First-principles data

A neutral Sb vacancy in AlSb (P3m1) (under -0.75% of biaxial strain in the (0001) plane, 36-atom cell, Al-rich) was studied in MACE-MPA-0 (machine-learned potential), where its defect formation energy equals 2.4 eV.
Within DFT (LDA), a neutral tungsten-on-aluminum antisite (site 5 of 5) in Al10MoW (No. 149) (36-atom supercell, elemental reference states) (remark: doubtful: it includes the strain energy of another functional's geometry) is found to have a defect formation energy of 1.1 eV.
Within PET-OMat-S (machine-learned potential), a neutral indium-on-arsenic antisite in InPd5As (No. 123) (28-atom supercell, elemental reference states) is found to have a defect formation energy of 0.9 eV.
A neutral germanium-on-silicon antisite (site 1 of 2) in GeSi3O8 (No. 5) (24-atom supercell, elemental reference states) was studied in DFT (r2SCAN) (remark: doubtful: the cell isn't fully relaxed), where its defect formation energy equals 3.8 eV.
Within PW91, neutral hydrogen in an interstitial position in Ga6NbTa (No. 12) (24-atom supercell, elemental reference states) (remark: doubtful: it includes the strain energy of another functional's geometry) is found to have a defect formation energy of 1.0 eV.
Within DFT (PBEsol), a neutral Si-on-Ge antisite (site 2 of 2) in GeSi4 (R3m) (40-atom cell, Si-rich) (remark: doubtful) is found to have a defect formation energy of 0.0 eV.
Within DFT (PBEsol), a neutral Al vacancy (next to 9 Al and 5 Ru) in Ru2Al3 (I4/mmm) (45-atom cell, Ru-rich) (remark: doubtful) is found to have a defect formation energy of 1.8 eV.
Within PET-OMAD-S (machine-learned potential), a neutral scandium monovacancy in half-Heusler PdScSb (24-atom supercell, elemental reference states) is found to have a defect formation energy of 3.6 eV.
Neutral interstitial rubidium in vacancy-ordered double perovskite WRb2Cl6 (No. 225) (36-atom supercell, elemental reference states) was studied in DFT (PBE) (remark: doubtful: it includes the strain energy of another functional's geometry), where its defect formation energy equals 0.5 eV.
Within PET-OMAD-S (machine-learned potential), a neutral aluminum monovacancy in Al2GaAsSb2 (No. 8) (30-atom supercell, elemental reference states) is found to have a defect formation energy of 2.4 eV.
Neutral carbon in an interstitial position in Al6WTi (No. 12) (24-atom supercell, elemental reference states) was studied in PET-OMat-S (machine-learned potential), where its defect formation energy equals 1.4 eV.
Within DFT (PBE), a neutral chromium-on-niobium antisite in C15 Cr2Nb (No. 227) (in the niobium-rich limit, using a cell of 24 atoms) is found to have a defect formation energy of 1.1 eV.
Within DFT (LDA), a neutral sulfur monovacancy (site 4 of 5) in Mo2W2S5Se3 (No. 156) (36-atom supercell, elemental reference states) (remark: doubtful: it includes the strain energy of another functional's geometry) is found to have a defect formation energy of 3.7 eV.
Within DFT (PBE), a neutral arsenic-on-sulfur antisite in Ag3AsS4 (No. 215) (32-atom supercell, elemental reference states) is found to have a defect formation energy of 1.0 eV.
A neutral Sn interstitial in SnSi3 (R-3m) (32-atom cell, Sn-rich) was studied in AM05 (remark: doubtful: it includes the strain energy of another functional's geometry), where its defect formation energy equals 2.6 eV.
A neutral arsenic monovacancy in HgKAs (No. 194) (24-atom supercell, elemental reference states) was studied in DFT (PBEsol), where its defect formation energy equals 1.4 eV.